First-principles data

The reaction O-H* + SiMe3(NEt2) → O-SiMe3* + HNEt2 (SiMe3(NEt2) = (diethylamino)trimethylsilane) on methylated amorphous SiO₂ with 2.8 × 10¹⁴ Si-CH₃/cm² and 1.4 × 10¹⁴ OH/cm² (SiOCH model) (1.45 nm² cell, gas at 10 Pa) was studied in transition-state theory on optB88-vdW//r2SCAN+rVV10 (remark: not checked against measurements; one patch of a glass that a learned potential made; the slab may have a lower form), where its log10 of the rate constant of desorption of the gaseous product in s⁻¹ (250 °C) equals 12.5.
Within rev-vdW-DF2, the reaction CH2NH* → CH2N* + H* on Mo(321) (remark: this method missed its lab check) is found to have an activation barrier from the adsorbed reactant of 0.89 eV and an energy of the transition state relative to the gas-phase reactant of -1.79 eV.
Within LAK on r2SCAN geometries, an O atom (bonded to 1 In, 2 Ga and 1 Zn; 3.14 Å from the defect) at interstitial H (charge -1; as a hydroxyl; nearest metals Ga at 2.4 Å, Ga at 2.4 Å, In at 2.6 Å, In at 2.7 Å and In at 2.9 Å) in a-InGaZnO₄ cooled at a rate of 3 × 10¹² K/s (remark: such values missed their lab check; a learned potential made the glass; metals trap two of the electrons, and in HSE06 such forms are almost never as stable as charge +1) is found to have a quadrupole coupling C_Q of ¹⁷O of 3.08 MHz.
MoF₆ adsorbed on hydroxylated monoclinic HfO₂(1̄11), with 2.3 terminal OH, 2.3 bridging OH and 2.3 H₂O per nm² (coverage 0.76 per nm², intact) was studied in r2SCAN+rVV10 (remark: not checked against measurements; a bond of the surface opens), where its adsorption energy (negative if bound) equals -2.67 eV.
Within RPBE, a 6-atom Au cluster on Ru(0001) (lowest form found, unreacted with the surface) (remark: the same calculation in r2SCAN+rVV10 missed its lab check; a larger cell may hold a lower, longer shape) is found to have a binding energy per atom against isolated adatoms (positive if bound) of 0.00 eV, an energy to detach one atom as an isolated adatom of 0.04 eV, an energy per atom relative to the bulk metal of -0.30 eV, a binding energy per atom against free atoms (positive if bound) of 2.75 eV, an energy to split into adsorbed clusters of 4 and 2 atoms of 0.03 eV and an energy to split into adsorbed clusters of 3 and 3 atoms of -0.09 eV.